Relaxed structures from a DFT study of interstitial O near the interface of SiO2 on GaN(1-100)

They can include metastable forms and reference structures, such as a clean host or a free molecule. Learned potentials proposed many of the starting structures, and made any amorphous part.

A periodic cell (Ga80H4N80O71Si35, charge +1, net moment 1 μB), relaxed in r2SCAN:
270
Lattice="12.7344 0 0 0 10.3688 0 -0.7418 0.9081 25.2844" pbc="T T T"
N 10.896 4.724 0.403
Ga 10.908 2.753 0.573
N 4.578 4.863 0.62
Ga 7.726 8.037 0.637
Ga 10.934 7.959 0.605
Ga 1.399 8.067 0.576
N 10.854 9.912 0.627
N 1.47 10.056 0.578
Ga 1.409 2.819 0.66
N 7.713 4.627 0.685
N 1.4 4.771 0.653
Ga 4.601 2.908 0.784
Ga 4.564 8.085 0.758
N 4.631 10.038 0.799
Ga 7.733 2.719 0.93
N 7.699 10.005 0.876
Ga 12.483 5.451 1.44
Ga 12.524 0.263 1.46
Ga 9.336 5.381 1.516
N 12.517 2.213 1.557
Ga 6.174 5.448 1.637
Ga 2.974 5.501 1.574
N 9.327 7.329 1.562
N 2.937 7.442 1.626
N 12.549 7.401 1.553
Ga 9.344 0.236 1.691
Ga 2.997 0.309 1.658
N 9.409 2.178 1.711
N 2.987 2.259 1.666
N 6.164 7.392 1.664
Ga 6.153 0.286 1.815
N 6.114 2.225 1.825
N 12.508 4.82 3.336
Ga 12.514 2.859 3.387
N 2.974 4.836 3.427
N 9.347 4.799 3.406
Ga 9.313 7.993 3.378
Ga 12.532 8.036 3.373
Ga 2.981 8.052 3.431
N 12.532 10 3.353
Ga 9.366 2.849 3.5
Ga 2.98 2.883 3.48
N 6.155 4.823 3.487
Ga 6.161 8.022 3.499
N 2.979 10.008 3.472
N 9.345 9.95 3.498
Ga 6.152 2.872 3.596
N 6.152 9.97 3.595
Ga 1.364 0.3 4.316
Ga 10.959 0.27 4.326
Ga 1.353 5.449 4.322
Ga 10.946 5.438 4.323
N 1.39 7.404 4.324
N 10.92 7.389 4.285
Ga 7.771 0.248 4.439
Ga 4.546 0.271 4.445
N 1.361 2.243 4.356
N 7.779 2.208 4.445
N 10.965 2.215 4.388
Ga 7.77 5.442 4.38
Ga 4.551 5.465 4.392
N 4.545 7.412 4.416
N 7.764 7.389 4.408
N 4.538 2.225 4.455
Ga 10.765 8.115 6.05
Ga 1.562 8.146 6.08
Ga 1.384 2.806 6.203
Ga 10.923 2.798 6.223
N 1.362 4.789 6.191
N 4.554 4.82 6.239
N 7.768 4.807 6.231
N 10.937 4.783 6.196
N 10.917 10.037 6.185
N 1.41 10.064 6.175
Ga 4.561 2.866 6.269
Ga 7.763 2.852 6.267
Ga 4.57 8.033 6.261
Ga 7.74 8.023 6.25
N 4.553 9.983 6.268
N 7.757 9.974 6.269
N 12.533 7.722 6.7
Ga 2.944 5.444 7.145
Ga -0.204 10.576 7.142
Ga 2.978 0.276 7.174
Ga 9.341 0.264 7.167
N 2.964 2.219 7.158
N 6.164 2.21 7.166
N 9.348 2.21 7.194
N 12.52 2.188 7.17
Ga 12.516 5.085 7.224
Ga 6.166 5.434 7.157
Ga 9.362 5.427 7.162
N 2.944 7.404 7.196
N 6.151 7.385 7.175
N 9.374 7.386 7.152
Ga 6.154 10.622 7.164
O -0.171 6.952 7.813
Ga -0.225 2.744 9.045
Ga 2.964 2.841 8.985
Ga 6.168 2.842 9.001
Ga 9.343 2.834 9.039
N 2.947 4.803 8.98
N 6.172 4.795 8.997
N 9.363 4.789 9.006
Ga 6.15 8.02 9.019
Ga 9.383 8.014 9.002
N -0.199 9.928 9.001
N 2.96 9.965 8.992
N 6.149 9.969 8.986
N 9.355 9.965 8.99
N -0.219 4.686 9.092
Ga 2.958 8.024 9.075
Ga -0.16 8.058 9.432
N 1.389 2.145 9.892
N 4.566 2.183 9.874
Ga 4.561 5.439 9.89
N 7.774 7.357 9.87
Ga 4.557 10.591 9.922
Ga 7.738 10.619 9.891
Ga 10.927 10.587 9.942
N 7.742 2.207 9.96
N 10.916 2.164 9.976
Ga 1.38 5.423 9.96
Ga 7.769 5.403 9.95
Ga 10.924 5.382 10.003
N 4.554 7.388 9.986
Ga 1.405 10.567 9.97
N 10.923 7.347 10.051
N 1.455 7.374 10.195
Ga 1.379 2.848 11.676
Ga 4.552 2.837 11.68
N 4.556 4.796 11.69
Ga 7.771 8.022 11.668
N 4.529 9.947 11.736
N 7.722 9.968 11.686
Ga 7.71 2.824 11.829
Ga 10.936 2.827 11.822
N 1.361 4.806 11.763
N 7.784 4.766 11.806
N 10.9 4.773 11.846
N 1.381 9.911 11.79
N 10.944 9.931 11.757
Ga 4.575 8.014 11.866
Ga 10.925 7.985 11.878
Ga 1.444 7.998 12.136
N 2.958 2.211 12.544
N -0.163 2.126 12.638
N 6.247 7.322 12.63
Ga 9.315 10.572 12.628
N 6.088 2.128 12.726
N 9.327 2.134 12.671
Ga 2.988 5.393 12.692
Ga 6.144 5.368 12.669
N 9.292 7.401 12.707
Ga -0.205 10.53 12.732
Ga 6.132 10.535 12.682
Ga 2.967 10.605 12.745
Ga -0.217 5.345 12.8
Ga 9.328 5.418 12.848
N -0.247 7.299 12.962
N 3.105 7.352 13.149
H 9.345 2.41 13.656
Si 2.904 2.842 14.195
O 2.896 4.429 14.191
O 5.989 4.396 14.193
O 6.083 9.524 14.201
O 9.149 9.764 14.221
H 2.888 10.248 14.215
Si 0.039 2.732 14.28
Si 5.765 2.822 14.34
O -0.189 4.314 14.294
Si 6.363 7.953 14.285
Si 9.199 8.17 14.312
O -0.222 9.592 14.302
O 9.453 5.006 14.613
Si 12.144 8.057 14.57
O 1.515 2.27 14.802
O 4.286 2.328 14.84
Si 3.634 7.464 14.935
O 7.811 7.592 14.942
O 5.209 7.053 14.97
O 10.594 7.748 14.986
O 11.647 1.887 15.069
O 6.705 2.133 15.418
O 3.692 8.907 15.709
O 0.162 7.354 15.798
O 2.845 6.434 15.887
Si 9.357 4.686 16.19
O 7.897 4.114 16.549
Si 11.364 2.262 16.616
O 10.379 3.509 16.611
Si 7.273 2.669 16.832
O 8.249 1.442 17.14
O 0.037 2.693 17.265
O 9.63 5.865 17.255
Si 3.902 9.166 17.317
O 10.778 1.003 17.434
Si 0.102 7.586 17.419
Si 2.789 6.411 17.525
O 0.405 9.168 17.577
O 2.801 10.3 17.677
O 1.248 6.589 17.984
O 3.638 7.71 17.996
O 5.299 9.631 18.017
O 6.272 2.9 18.058
Si 9.354 1.052 18.21
O 3.429 5.091 18.194
O 11.477 7.302 18.221
Si 1.436 9.992 18.497
Si 10.12 6.53 18.639
Si 0.425 2.501 18.823
O 9.024 10.002 18.825
O 0.81 0.965 19.094
O 1.63 3.473 19.13
O 8.931 7.489 19.157
O 9.389 2.229 19.325
O 4.135 2.769 19.381
Si 3.102 4 19.36
Si 5.723 2.536 19.524
Si 5.634 9.835 19.621
O 1.82 8.994 19.683
O 11.927 2.936 19.75
O 6.047 1.005 19.879
O 10.443 5.58 19.934
Si 8.548 8.878 19.863
O 6.935 8.959 20.071
Si 10.577 2.383 20.421
O 4.309 9.534 20.525
O 6.369 3.43 20.721
O 3.149 4.632 20.838
Si 2.909 8.755 20.831
O 10.879 0.896 20.942
O 3.272 7.202 20.892
O 8.162 5.33 21.146
O 5.476 5.843 21.213
O 9.419 9.074 21.235
Si 9.759 5.064 21.318
O 10.071 3.48 21.488
Si 6.682 4.797 21.521
Si 3.876 5.876 21.52
O 12.061 8.983 21.766
Si 10.711 9.9 21.788
O 2.072 9.147 22.147
O 10.347 5.753 22.7
Si 0.587 9.293 22.773
O 6.693 4.689 23.149
O 3.484 5.797 23.104
O 0.322 10.883 23.095
O 10.541 10.43 23.304
O 2.638 0.923 23.82
O 8.221 11.071 23.8
O 8.27 6.622 23.937
O 5.436 11.108 23.857
Si 9.877 6.476 24.077
O 5.635 6.837 24.122
O 0.547 8.433 24.14
Si 1.101 1.311 24.23
Si 6.899 5.863 24.23
Si 9.756 1.058 24.261
O 10.107 2.621 24.349
O 0.787 2.873 24.345
Si 4.043 6.641 24.347
O 10.448 7.936 24.336
H 7.006 8.77 24.412
Si 6.869 1.199 24.517
Si 4.04 1.336 24.471
O 4.089 2.93 24.526
O 3.486 8.126 24.483
O 6.97 2.77 24.651
H 0.693 6.022 24.972

A periodic cell (Ga80H4N80O71Si35, charge +1, net moment 1 μB), relaxed in r2SCAN:
270
Lattice="12.7344 0 0 0 10.3688 0 -0.7418 0.9081 25.2844" pbc="T T T"
N 10.875 4.705 0.414
Ga 10.893 2.735 0.575
N 4.548 4.844 0.626
Ga 10.914 7.936 0.629
Ga 7.656 8.012 0.557
Ga 1.382 8.061 0.586
N 10.859 9.887 0.633
N 1.467 10.05 0.582
Ga 1.4 2.825 0.669
N 7.679 4.589 0.672
N 1.37 4.778 0.68
Ga 4.585 2.891 0.799
Ga 4.529 8.069 0.77
N 4.615 10.023 0.806
Ga 7.719 2.687 0.927
N 7.687 9.976 0.875
Ga 12.527 0.283 1.446
Ga 9.297 5.337 1.501
Ga 12.449 5.435 1.492
N 9.242 7.293 1.461
N 12.506 2.221 1.555
Ga 6.151 5.421 1.635
Ga 2.954 5.497 1.591
N 12.531 7.4 1.61
Ga 9.344 0.188 1.69
Ga 2.985 0.3 1.677
N 9.397 2.117 1.696
N 2.97 2.25 1.683
N 2.906 7.441 1.668
N 6.131 7.369 1.655
Ga 6.145 0.261 1.817
N 6.104 2.198 1.829
Ga 9.148 7.958 3.26
N 12.595 10.084 3.335
Ga 12.511 2.798 3.408
N 9.254 4.66 3.353
N 2.953 4.83 3.438
N 12.478 4.774 3.372
Ga -0.01 8.161 3.365
Ga 9.337 2.735 3.492
Ga 2.973 2.878 3.497
N 6.129 4.795 3.484
Ga 2.998 8.047 3.487
Ga 6.118 8 3.491
N 9.361 9.885 3.506
N 2.987 10.004 3.497
Ga 6.147 2.847 3.598
N 6.15 9.946 3.598
N 10.459 6.996 4.199
Ga 10.834 5.169 4.338
Ga 1.331 5.448 4.334
Ga 7.774 0.202 4.45
Ga 1.395 0.305 4.374
N 10.952 2.149 4.418
N 1.369 2.244 4.399
Ga 4.54 5.445 4.399
Ga 7.752 5.409 4.369
N 1.438 7.401 4.423
N 4.545 7.39 4.437
N 7.692 7.356 4.396
Ga 10.987 10.524 4.383
Ga 4.558 0.266 4.456
N 4.535 2.216 4.464
N 7.758 2.153 4.459
N 11.463 7.724 4.712
Ga 1.387 2.865 6.229
N 1.376 4.838 6.205
N 4.57 4.809 6.246
N 7.781 4.796 6.226
N 10.955 4.756 6.238
Ga 7.793 8.006 6.233
Ga 1.472 8.055 6.225
N 1.379 9.985 6.226
Ga 7.773 2.836 6.268
Ga 10.947 2.783 6.256
Ga 4.569 2.854 6.278
Ga 4.586 8.029 6.272
N 4.562 9.979 6.278
N 7.783 9.954 6.282
N 10.978 10.032 6.305
Ga 11.014 8.121 6.472
Ga -0.16 0.285 7.203
Ga 2.977 0.26 7.181
Ga 9.353 0.265 7.195
N -0.184 2.224 7.184
N 2.963 2.214 7.158
N 6.175 2.203 7.173
N 9.355 2.209 7.205
Ga -0.202 5.349 7.165
Ga 2.978 5.449 7.157
Ga 6.183 5.435 7.156
Ga 9.371 5.42 7.161
N 2.976 7.402 7.228
N 6.186 7.386 7.175
N 9.416 7.382 7.192
Ga 6.171 10.613 7.17
O -0.092 7.39 7.357
Ga -0.207 2.854 9.018
Ga 2.98 2.851 8.986
Ga 6.182 2.85 9.004
Ga 9.352 2.852 9.045
N -0.203 4.825 9.013
N 2.971 4.81 8.984
N 6.188 4.804 8.997
N 9.369 4.803 9.01
Ga 6.168 8.028 9.018
Ga 9.373 8.033 9.036
N -0.177 9.975 9.024
N 2.973 9.988 9.008
N 6.165 9.977 8.995
N 9.367 9.984 9.019
Ga 2.991 8.046 9.088
Ga -0.121 8.062 9.238
N 1.388 2.196 9.882
N 4.581 2.197 9.877
Ga 1.401 5.463 9.942
Ga 4.581 5.452 9.892
N 7.78 7.367 9.886
Ga 4.574 10.607 9.929
Ga 7.747 10.639 9.904
Ga 10.956 10.628 9.943
N 7.755 2.224 9.969
N 10.949 2.217 9.96
Ga 7.78 5.414 9.955
Ga 10.937 5.423 9.981
N 4.578 7.402 9.995
N 10.976 7.382 9.977
Ga 1.413 10.607 9.978
N 1.453 7.407 10.133
Ga 1.394 2.88 11.669
Ga 4.566 2.857 11.68
N 1.374 4.84 11.742
N 4.575 4.814 11.692
Ga 7.784 8.045 11.676
N 4.547 9.968 11.744
N 7.736 9.989 11.697
Ga 7.725 2.845 11.836
Ga 10.955 2.859 11.809
N 7.799 4.786 11.809
N 10.921 4.807 11.823
Ga 10.969 8.015 11.823
N 1.403 9.943 11.791
N 10.964 9.963 11.751
Ga 4.594 8.035 11.87
Ga 1.448 8.027 12.091
N 2.968 2.236 12.54
N -0.148 2.156 12.63
N 6.264 7.342 12.634
Ga 9.337 10.595 12.625
N 6.1 2.15 12.728
N 9.349 2.159 12.664
Ga 3.002 5.42 12.679
Ga 6.161 5.388 12.673
N 9.332 7.428 12.675
Ga -0.187 10.558 12.729
Ga 6.147 10.557 12.694
Ga -0.2 5.376 12.783
Ga 9.35 5.445 12.835
Ga 2.984 10.628 12.751
N -0.226 7.329 12.936
N 3.117 7.376 13.134
H 9.375 2.436 13.649
Si 2.911 2.87 14.189
O 6.001 4.418 14.197
O 2.896 4.457 14.177
O 6.104 9.544 14.211
O 9.177 9.782 14.217
H 2.911 10.285 14.224
Si 0.047 2.763 14.271
Si 5.773 2.845 14.339
O -0.183 4.344 14.279
Si 6.383 7.972 14.286
Si 9.229 8.186 14.289
O -0.206 9.616 14.296
O 9.457 5.02 14.6
Si 12.165 8.078 14.551
O 1.522 2.302 14.8
O 4.292 2.36 14.84
Si 3.646 7.483 14.926
O 7.841 7.604 14.917
O 5.223 7.077 14.97
O 10.618 7.755 14.966
O 11.658 1.91 15.056
O 6.711 2.144 15.411
O 3.697 8.923 15.706
O 0.182 7.374 15.781
O 2.86 6.448 15.876
Si 9.359 4.697 16.177
O 7.9 4.126 16.542
Si 11.367 2.273 16.605
O 10.377 3.516 16.597
Si 7.28 2.679 16.825
O 8.255 1.452 17.133
O 9.636 5.872 17.246
O 0.034 2.709 17.263
Si 3.905 9.177 17.315
O 10.782 1.01 17.418
Si 0.109 7.595 17.403
Si 2.795 6.421 17.513
O 0.409 9.177 17.575
O 2.803 10.31 17.676
O 6.274 2.902 18.047
O 1.254 6.595 17.968
O 3.639 7.72 17.992
O 5.3 9.64 18.017
Si 9.361 1.06 18.2
O 3.434 5.1 18.183
O 11.484 7.307 18.204
Si 1.439 10.002 18.496
Si 10.126 6.54 18.629
Si 0.424 2.513 18.819
O 9.031 10.012 18.817
O 0.811 0.976 19.088
O 1.628 3.487 19.119
O 8.933 7.499 19.139
O 9.399 2.235 19.317
Si 3.103 4.008 19.346
O 4.131 2.773 19.362
Si 5.719 2.541 19.512
Si 5.633 9.841 19.621
O 1.821 9.009 19.686
O 11.931 2.942 19.755
O 6.041 1.012 19.88
O 10.445 5.597 19.933
Si 8.552 8.885 19.851
O 6.939 8.969 20.065
Si 10.578 2.391 20.421
O 4.311 9.532 20.529
O 6.363 3.443 20.702
O 3.153 4.632 20.826
Si 2.907 8.759 20.834
O 3.262 7.204 20.892
O 10.876 0.906 20.953
O 8.155 5.345 21.126
O 5.469 5.853 21.223
O 9.424 9.074 21.223
Si 9.751 5.076 21.31
O 10.063 3.492 21.48
Si 6.679 4.805 21.508
Si 3.866 5.877 21.52
O 12.064 8.984 21.764
Si 10.712 9.9 21.783
O 2.069 9.144 22.154
O 10.322 5.756 22.705
Si 0.583 9.293 22.779
O 6.706 4.677 23.134
O 3.459 5.787 23.1
O 0.314 10.883 23.102
O 10.535 10.407 23.306
O 2.631 0.917 23.821
O 8.217 11.046 23.811
O 5.423 11.1 23.859
O 8.25 6.629 23.959
Si 9.861 6.468 24.091
O 5.607 6.805 24.121
O 0.537 8.434 24.149
Si 1.097 1.309 24.237
Si 6.883 5.844 24.226
Si 9.753 1.033 24.266
H 6.849 8.807 24.329
O 10.111 2.596 24.353
O 0.785 2.872 24.358
Si 4.014 6.619 24.353
O 10.463 7.912 24.366
Si 6.86 1.18 24.517
Si 4.03 1.326 24.479
O 4.077 2.92 24.539
O 3.451 8.1 24.501
O 6.959 2.751 24.64
H 0.65 6.039 25.002

A periodic cell (Ga80H4N80O71Si35, charge +2), relaxed in r2SCAN:
270
Lattice="12.7344 0 0 0 10.3688 0 -0.7418 0.9081 25.2844" pbc="T T T"
N 10.875 4.719 0.405
Ga 7.649 8.026 0.534
Ga 10.893 2.752 0.558
N 4.545 4.853 0.63
Ga 10.918 7.96 0.583
Ga 1.391 8.075 0.567
N 10.86 9.907 0.619
N 1.466 10.062 0.578
Ga 1.404 2.839 0.658
N 7.679 4.601 0.671
N 1.367 4.792 0.679
Ga 4.583 2.9 0.794
Ga 4.527 8.08 0.773
N 4.614 10.032 0.805
Ga 7.712 2.7 0.917
N 7.689 9.987 0.866
Ga 12.527 0.308 1.42
N 9.253 7.303 1.433
N 12.505 2.242 1.549
Ga 9.3 5.345 1.476
Ga 12.442 5.448 1.474
Ga 6.15 5.43 1.628
Ga 2.952 5.507 1.587
N 12.52 7.417 1.595
Ga 9.344 0.213 1.666
Ga 2.985 0.31 1.671
N 9.397 2.141 1.689
N 2.967 2.26 1.681
N 6.139 7.379 1.655
N 2.897 7.451 1.674
Ga 6.146 0.27 1.81
N 6.104 2.207 1.827
Ga 9.127 7.995 3.19
Ga 0.006 8.22 3.307
N 12.589 10.116 3.328
Ga 12.511 2.809 3.397
N 9.269 4.693 3.353
N 2.945 4.844 3.44
N 12.455 4.803 3.374
Ga 9.331 2.749 3.483
Ga 2.974 2.889 3.493
N 6.131 4.807 3.483
Ga 6.123 8.008 3.487
Ga 2.986 8.056 3.488
N 9.367 9.899 3.489
N 2.981 10.009 3.497
Ga 6.144 2.855 3.595
N 6.154 9.95 3.595
N 10.479 7.038 4.224
Ga 1.323 5.448 4.337
Ga 7.773 0.213 4.445
Ga 10.982 0.193 4.366
Ga 1.399 0.324 4.376
N 10.949 2.174 4.418
N 1.364 2.261 4.394
Ga 10.828 5.115 4.372
Ga 4.537 5.448 4.401
Ga 7.748 5.409 4.372
N 1.371 7.413 4.425
N 4.542 7.397 4.435
N 7.743 7.363 4.388
Ga 4.559 0.271 4.455
N 4.534 2.222 4.461
N 7.762 2.165 4.453
N 11.407 7.743 4.699
Ga 1.391 2.865 6.232
N 1.376 4.84 6.203
N 4.572 4.811 6.243
N 7.786 4.796 6.225
Ga 7.801 8.014 6.241
Ga 1.482 8.068 6.235
N 1.385 9.993 6.22
Ga 7.774 2.834 6.271
Ga 10.948 2.779 6.27
Ga 4.571 2.855 6.279
N 10.955 4.763 6.254
Ga 4.592 8.034 6.276
N 4.566 9.982 6.275
N 7.788 9.957 6.272
N 10.99 9.998 6.274
Ga 11.037 8.106 6.56
Ga -0.15 0.281 7.204
Ga 2.985 0.264 7.187
N -0.184 2.218 7.184
N 2.965 2.216 7.157
N 6.178 2.203 7.17
N 9.36 2.198 7.204
Ga -0.189 5.33 7.187
Ga 2.983 5.446 7.162
Ga 6.184 5.433 7.161
Ga 9.361 5.411 7.186
N 2.979 7.402 7.221
N 6.195 7.386 7.166
N 9.419 7.373 7.2
Ga 6.173 10.615 7.173
Ga 9.354 10.623 7.194
O -0.085 7.383 7.354
Ga -0.205 2.843 9.031
Ga 2.983 2.848 8.992
Ga 6.183 2.846 9.009
N -0.2 4.815 9.022
N 2.972 4.806 8.983
N 6.19 4.8 8.995
N 9.37 4.792 9.019
Ga 6.17 8.024 9.022
N -0.178 9.968 9.017
N 2.975 9.984 9.005
N 6.168 9.972 8.99
N 9.373 9.976 9.012
Ga 9.354 2.841 9.056
Ga 2.996 8.044 9.095
Ga 9.372 8.027 9.058
Ga -0.113 8.061 9.27
N 1.391 2.189 9.884
N 4.583 2.192 9.877
Ga 4.583 5.446 9.899
N 7.779 7.359 9.889
Ga 4.578 10.602 9.934
Ga 7.748 10.632 9.908
N 7.756 2.216 9.969
N 10.95 2.208 9.964
Ga 7.777 5.405 9.968
Ga 10.939 5.414 9.995
Ga 1.407 5.456 9.954
N 4.582 7.397 9.992
N 10.979 7.374 9.981
Ga 1.418 10.601 9.985
Ga 10.958 10.621 9.951
N 1.46 7.4 10.136
Ga 4.568 2.849 11.687
Ga 1.396 2.872 11.678
N 1.377 4.832 11.747
N 4.576 4.807 11.693
Ga 7.783 8.037 11.685
N 4.549 9.96 11.744
N 7.739 9.981 11.696
Ga 7.724 2.836 11.845
Ga 10.957 2.852 11.822
N 7.798 4.777 11.813
N 10.923 4.799 11.829
Ga 10.971 8.007 11.838
N 1.403 9.934 11.79
N 10.966 9.954 11.752
Ga 4.595 8.028 11.878
Ga 1.454 8.021 12.111
N 2.97 2.226 12.542
N -0.146 2.148 12.633
N 6.264 7.333 12.635
Ga 9.338 10.587 12.632
N 6.101 2.141 12.73
N 9.35 2.15 12.668
Ga 3.005 5.413 12.689
Ga 6.16 5.38 12.682
N 9.332 7.419 12.678
Ga 6.149 10.55 12.698
Ga -0.186 10.552 12.736
Ga -0.197 5.368 12.793
Ga 9.349 5.436 12.844
Ga 2.986 10.621 12.755
N -0.223 7.32 12.94
N 3.118 7.369 13.136
H 9.375 2.426 13.653
Si 2.912 2.86 14.195
O 2.897 4.446 14.182
O 5.998 4.407 14.2
O 6.105 9.534 14.21
O 9.176 9.772 14.219
H 2.912 10.265 14.224
Si 0.048 2.752 14.279
Si 5.774 2.833 14.346
O -0.18 4.334 14.283
Si 6.383 7.963 14.292
Si 9.23 8.177 14.296
O -0.203 9.607 14.296
O 9.457 5.006 14.601
Si 12.168 8.07 14.56
O 1.523 2.288 14.8
O 4.292 2.345 14.84
Si 3.647 7.477 14.938
O 7.841 7.592 14.918
O 5.223 7.066 14.969
O 10.62 7.745 14.967
O 11.655 1.9 15.056
O 6.712 2.13 15.413
O 3.703 8.919 15.709
O 0.186 7.366 15.786
O 2.86 6.442 15.883
Si 9.357 4.686 16.181
O 7.898 4.113 16.541
Si 11.366 2.265 16.607
O 10.376 3.507 16.599
Si 7.281 2.664 16.828
O 8.258 1.436 17.128
O 9.631 5.867 17.242
O 0.035 2.704 17.259
Si 3.904 9.176 17.32
O 10.786 1.001 17.421
Si 0.109 7.59 17.41
Si 2.795 6.418 17.522
O 0.406 9.172 17.576
O 2.8 10.307 17.675
O 1.253 6.592 17.977
O 3.638 7.719 17.996
O 5.298 9.641 18.022
O 6.278 2.887 18.053
Si 9.363 1.048 18.198
O 3.436 5.099 18.193
O 11.48 7.301 18.204
Si 1.434 10.002 18.495
Si 10.122 6.533 18.625
Si 0.423 2.512 18.816
O 9.036 10.001 18.819
O 0.807 0.975 19.088
O 1.625 3.488 19.122
O 8.931 7.488 19.143
O 9.394 2.225 19.313
Si 3.102 4.001 19.349
O 4.128 2.765 19.36
Si 5.715 2.533 19.515
Si 5.633 9.836 19.626
O 11.926 2.941 19.749
O 1.815 9.011 19.689
O 6.037 1.007 19.895
O 10.44 5.584 19.925
Si 8.549 8.876 19.85
O 6.939 8.963 20.069
Si 10.574 2.387 20.412
O 4.313 9.52 20.535
O 6.352 3.442 20.707
O 3.156 4.619 20.835
Si 2.904 8.755 20.83
O 3.243 7.195 20.892
O 10.877 0.904 20.953
O 8.149 5.342 21.129
O 5.464 5.86 21.225
O 9.421 9.068 21.226
Si 9.745 5.065 21.299
O 10.056 3.483 21.478
Si 6.67 4.807 21.502
Si 3.86 5.874 21.515
O 12.062 8.982 21.763
Si 10.71 9.897 21.774
O 2.072 9.144 22.157
O 10.315 5.749 22.697
Si 0.584 9.293 22.768
O 6.696 4.691 23.135
O 3.46 5.792 23.102
O 0.311 10.883 23.101
O 10.534 10.408 23.302
O 2.63 0.924 23.819
O 8.217 11.06 23.801
O 5.422 11.108 23.857
O 8.248 6.646 23.965
Si 9.859 6.475 24.069
O 5.604 6.825 24.137
O 0.533 8.435 24.144
Si 9.755 1.05 24.243
Si 1.096 1.318 24.224
Si 6.877 5.859 24.217
O 10.114 2.611 24.343
O 10.473 7.914 24.346
H 6.854 8.823 24.307
O 0.781 2.879 24.354
Si 4.009 6.628 24.35
Si 6.86 1.193 24.503
Si 4.029 1.335 24.472
O 4.079 2.928 24.539
O 3.438 8.106 24.514
O 6.965 2.763 24.634
H 0.648 6.055 25.001
